Simulation summary

- single Mo atom on freestanding 1T-PtSe₂ monolayer with two Se vacancies at nearest sites on opposite faces: rev-vdW-DF2 on r²SCAN+rVV10 geometries (remark: the same calculation in r2SCAN+rVV10 missed its lab check; may not be converged) saddle-point energy for passing through, measured from the free-atom limit -4.50 eV, energy relative to an adatom on the pristine sheet at the transition state for passing through -2.61 eV
- single chlorine atom on a perfect, unsupported monolayer of hexagonal BN: RPBE-D3(0) on r²SCAN+rVV10 geometries (remark: r2SCAN+rVV10 missed the one such barrier measured; bonds of the sheet break open; partly strain, at r2SCAN+rVV10's lattice constant) E(TS) − E(sheet) − E(free atom) for passage through the sheet 8.00 eV, energy relative to ½ Cl2 (at the transition state for passing through) 9.29 eV
- single Si atom on freestanding graphene with one N-substituted nanopore (six-carbon ring removed, all 6 rim C atoms replaced): r²SCAN+rVV10 (remark: not checked against measurements; roughly relaxed, and needn't be a minimum or a saddle) energy relative to the free atom (held at the neck of the widest channel) -3.66 eV
- single Li atom on freestanding 1T-HfSe₂ monolayer with one Se vacancy in the top Se layer: HSE06+rVV10 on r²SCAN+rVV10 geometries (remark: the same calculation in r2SCAN+rVV10 missed its lab check; may not be converged) saddle-point energy for passing through, measured from the free-atom limit -0.70 eV, energy relative to an adatom on the pristine sheet at the transition state for passing through 1.93 eV
- single Mo atom on free-standing graphene with a six-atom vacancy (one ring removed) whose 6 edge atoms are each terminated by one F: RPBE on r²SCAN+rVV10 geometries (remark: the same calculation in r2SCAN+rVV10 missed its lab check; the highest hop lies on one face, not in the crossing) saddle-point energy for passing through, measured from the free-atom limit 0.70 eV, energy relative to an adatom on the pristine sheet at the transition state for passing through 0.52 eV
- single Zn atom on freestanding pristine monolayer 1T-SnS₂: r²SCAN+rVV10 (remark: this method missed its lab check; may not be converged) saddle-point energy for passing through, measured from the free-atom limit 2.42 eV, relative energy of the pass-through transition state (zero: Zn atom in its bulk) 4.10 eV
- single Sc atom on freestanding 1T-ZrS₂ monolayer with one S vacancy in the top S layer: rev-vdW-DF2 on r²SCAN+rVV10 geometries (remark: the same calculation in r2SCAN+rVV10 missed its lab check; may not be converged) saddle-point energy for passing through, measured from the free-atom limit -3.05 eV, energy relative to an adatom on the pristine sheet at the transition state for passing through 1.87 eV
- single boron atom on a perfect, unsupported monolayer of hexagonal BN: RPBE-D3(0) on r²SCAN+rVV10 geometries (remark: r2SCAN+rVV10 missed the one such barrier measured; bonds of the sheet break open; changing places with one of the sheet's atoms may be far easier; partly strain, at r2SCAN+rVV10's lattice constant) E(TS) − E(sheet) − E(free atom) for passage through the sheet 1.02 eV
- one Ta atom on a substrate-free 1H-MoS₂ single layer with an isolated S vacancy in the upper atomic plane of S: rev-vdW-DF2 on r²SCAN+rVV10 geometries (remark: the same calculation in r2SCAN+rVV10 missed its lab check) saddle-point energy for passing through, measured from the free-atom limit -2.77 eV, energy relative to an adatom on the pristine sheet at the transition state for passing through 0.39 eV
- one Pd atom on free-standing graphene bearing a double vacancy with 4 rim substitutions alternating between N and O: HSE06+rVV10 on r²SCAN+rVV10 geometries (remark: the same calculation in r2SCAN+rVV10 missed its lab check; may not be converged) saddle-point energy for passing through, measured from the free-atom limit -1.17 eV, energy relative to an adatom on the pristine sheet at the transition state for passing through 0.02 eV
- single Y adatom on a free-standing pristine InSe monolayer: rev-vdW-DF2 on r²SCAN+rVV10 geometries (remark: the same calculation in r2SCAN+rVV10 missed its lab check; may not be converged) saddle-point energy for passing through, measured from the free-atom limit -2.37 eV
- single Nb adatom on a free-standing pristine GaSe monolayer: r²SCAN+rVV10 (remark: this method missed its lab check; the top is a crossing of two electronic states; the highest hop lies on one face, not in the crossing) saddle-point energy for passing through, measured from the free-atom limit -1.26 eV, relative energy of the pass-through transition state (zero: Nb atom in its bulk) 5.50 eV
- one W atom on a substrate-free 1H-MoSe₂ single layer with an isolated Se vacancy in the upper atomic plane of Se: rev-vdW-DF2 on r²SCAN+rVV10 geometries (remark: the same calculation in r2SCAN+rVV10 missed its lab check) saddle-point energy for passing through, measured from the free-atom limit -1.36 eV, energy relative to an adatom on the pristine sheet at the transition state for passing through 0.38 eV
- one Cr atom on free-standing monolayer 1T-HfSe2 with one Se vacancy in the upper face: rev-vdW-DF2 on r²SCAN+rVV10 geometries (remark: the same calculation in r2SCAN+rVV10 missed its lab check; may not be converged) saddle-point energy for passing through, measured from the free-atom limit -1.17 eV, energy relative to an adatom on the pristine sheet at the transition state for passing through 1.26 eV
- one Al atom on free-standing monolayer GaSe with one Se vacancy in the upper face: r²SCAN+rVV10 (remark: this method missed its lab check; may not be converged) saddle-point energy for passing through, measured from the free-atom limit -0.43 eV, relative energy of the pass-through transition state (zero: Al atom in its bulk) 3.30 eV, energy relative to an adatom on the pristine sheet at the transition state for passing through 0.36 eV
- lone Sb atom on free-standing trigonal-prismatic (1H) monolayer MoS₂ with two O replacing the stacked S pair of one column: r²SCAN+rVV10 (remark: this method missed its lab check; the saddle is unconfirmed) saddle-point energy for passing through, measured from the free-atom limit 5.75 eV, relative energy of the pass-through transition state (zero: Sb atom in its bulk) 8.54 eV, energy relative to an adatom on the pristine sheet at the transition state for passing through 6.03 eV
- single Au atom on free-standing monolayer 1H-WS₂ with a single W vacancy: rev-vdW-DF2 on r²SCAN+rVV10 geometries (remark: the same calculation in r2SCAN+rVV10 missed its lab check; may not be converged) saddle-point energy for passing through, measured from the free-atom limit -3.00 eV, energy relative to an adatom on the pristine sheet at the transition state for passing through -2.18 eV
- one W atom on free-standing graphene with a six-atom hole (one ring) whose 6 rim atoms each carry one F: r²SCAN+rVV10 (remark: this method missed its lab check; the highest hop lies on one face, not in the crossing) saddle-point energy for passing through, measured from the free-atom limit -0.18 eV, relative energy of the pass-through transition state (zero: W atom in its bulk) 8.17 eV, energy relative to an adatom on the pristine sheet at the transition state for passing through 0.41 eV
- single Cu atom on freestanding pristine monolayer 1T-HfS₂: HSE06+rVV10 on r²SCAN+rVV10 geometries (remark: the same calculation in r2SCAN+rVV10 missed its lab check; may not be converged) saddle-point energy for passing through, measured from the free-atom limit 0.39 eV
- single Al atom on freestanding 1T-PtS₂ monolayer with one S vacancy in the top S layer: rev-vdW-DF2 on r²SCAN+rVV10 geometries (remark: the same calculation in r2SCAN+rVV10 missed its lab check; may not be converged) saddle-point energy for passing through, measured from the free-atom limit -1.43 eV, energy relative to an adatom on the pristine sheet at the transition state for passing through 0.30 eV
- one Ti atom on free-standing monolayer h-BN with a four-atom hole (one B and its three neighbours): rev-vdW-DF2 on r²SCAN+rVV10 geometries (remark: the same calculation in r2SCAN+rVV10 missed its lab check; the top is a crossing of two electronic states) saddle-point energy for passing through, measured from the free-atom limit -3.13 eV, energy relative to an adatom on the pristine sheet at the transition state for passing through -2.22 eV
- single V adatom on a free-standing pristine InSe monolayer: r²SCAN+rVV10 (remark: this method missed its lab check; the highest hop lies on one face, not in the crossing) saddle-point energy for passing through, measured from the free-atom limit -1.30 eV, relative energy of the pass-through transition state (zero: V atom in its bulk) 3.61 eV
- one Cr atom on a free-standing trigonal-prismatic (1H) NbS₂ monolayer lacking one S atom in the upper face and the S atom directly beneath it: rev-vdW-DF2 (remark: the same calculation in r2SCAN+rVV10 missed its lab check) saddle-point energy for passing through, measured from the free-atom limit -1.62 eV, relative energy of the pass-through transition state (zero: Cr atom in its bulk) 2.72 eV, energy relative to an adatom on the pristine sheet at the transition state for passing through 2.41 eV
- one Sn atom on a free-standing trigonal-prismatic (1H) MoS₂ monolayer lacking one S atom in the upper face and the S atom directly beneath it: r²SCAN+rVV10 (remark: this method missed its lab check; the top is a crossing of two electronic states) saddle-point energy for passing through, measured from the free-atom limit 0.72 eV, relative energy of the pass-through transition state (zero: Sn atom in its bulk) 4.11 eV, energy relative to an adatom on the pristine sheet at the transition state for passing through 1.91 eV